Computed values

K5BiO5 (space group No. 5) was studied in r²SCAN shifted to the HSE06 gap, where its computed onset above band gap equals 0.42 eV, its onset of direct absorption at 10 per μm equals 3.38 eV, its direct absorption at 589 nm equals 0.00 per μm and its efficiency of an ideal solar cell 0.5 μm thick by direct absorption equals 5.2 %.
CuFe2(PO4)3 (space group No. 167) was studied in r²SCAN+U shifted to the HSE06 gap, where its computed onset above band gap equals 0.00 eV, its onset of direct absorption at 10 per μm equals 1.15 eV, its direct absorption at 589 nm equals 18 per μm and its efficiency of an ideal solar cell 0.5 μm thick by direct absorption equals 32.5 %.
Within r²SCAN shifted to the HSE06 gap with spin–orbit coupling, BiCu5S4 (space group No. 59) is found to have a computed onset above band gap of 0.16 eV, an onset of direct absorption at 10 per μm of 0.78 eV, a direct absorption at 589 nm of 38 per μm and an efficiency of an ideal solar cell 0.5 μm thick by direct absorption of 13.6 %.
Within r²SCAN shifted to the HSE06 gap, marcasite-type osmium ditelluride is found to have a computed onset above band gap of 0.69 eV, an onset of direct absorption at 10 per μm of 1.97 eV, a direct absorption at 589 nm of 16 per μm and an efficiency of an ideal solar cell 0.5 μm thick by direct absorption of 15.6 %.